Computed values

| crystal | system | method | remark | log₁₀(r(TiN(100))/r(SiO<sub>2</sub>)), T = 150 °C |
|---|---|---|---|---|
| pristine TiN(100) against an amorphous SiO<sub>2</sub> surface carrying 4.1 OH groups per nm² | initial uptake of bis(ethylbenzene)molybdenum after the inhibitor acetic acid (100 Pa; a layer with a one-molecule gap in each cell wherever it stays), precursor partial pressure 10 Pa | transition-state theory on optB88-vdW//r2SCAN+rVV10 (no better than guessing on published processes) | r2SCAN+rVV10 missed its lab check on sticking probabilities; first steps on ideal surfaces, not a film's selectivity; one patch of a glass that a learned potential made; the slab has a lower form; this approach missed its lab check on selectivity; uptake on SiO2 is rough; uptake on TiN(100) is rough | -5.9 |